Calculations on trigonal W4AgRhAl6 (space group #164) with HSE06 yield a density of states N(E) averaged over approximately E_F ± 0.4 eV of 0.259 states/eV per atom.
With PET-OMAD-S (machine-learned potential), we obtain for Ti4PbSiC2 (space group P-6m2) an atomic volume of 13.9 Å^3/atom.
With LDA, we obtain for orthorhombic C2H6Cl5SeTa (space group #36) (sheared by +1.12% between the [001] and [100] axes) (remark: doubtful: the cell may not be fully relaxed) a m_e* of 4.52 m_e.
Calculations on VIr4Co3 (space group I4/mmm) with PBEsol yield a density of states N(E) averaged over approximately E_F ± 0.2 eV of 1.129 states/eV per atom, a spin polarization near the Fermi level of 1.92 %, a shear modulus (VRH average) of 181.1 GPa, an E_Hill of 447.8 GPa, a C11 of 447.0 GPa and a C12 of 168.1 GPa.
With LDA, we obtain for rhombohedral SrCaNI (space group #166) a ΔE_f of -1.50 eV atom⁻¹.
Calculations on hexagonal CaMgGe (space group #189) with SOGGA11 yield a ΔE_f of -0.75 eV atom⁻¹.
Calculations on tetragonal FeAlSn (space group #107) ((001) plane strained biaxially by +2.25%, remaining dimensions unchanged) with LAK (remark: doubtful) yield a mean biaxial stress (tension positive) of -0.282 GPa.
Calculations on monoclinic ordered In0.25Al0.5Ga0.25P0.75Sb0.25 (space group #6) with HSE06 yield a calculated E_gap of 1.05 eV.
Calculations on trigonal TeAs2 (space group #164) (at a pressure of 0.5 GPa) with r2SCAN+D3(BJ) yield an atomic volume of 24.4 Å^3/atom.
With MACE-MPA-0 (machine-learned potential), we obtain for cubic Sc6Ga2N (space group #225) (remark: without LO-TO splitting) a highest-frequency Γ mode without LO–TO splitting of 450 cm-1.
With PBEsol, we obtain for monoclinic SrMg2F6 (space group #12) a m_e* of 0.55 m_e.
Calculations on Ti2V2Si2C (space group Cm) with r2SCAN yield a density of states N(E) averaged over approximately E_F ± 0.2 eV of 0.596 states/eV per atom.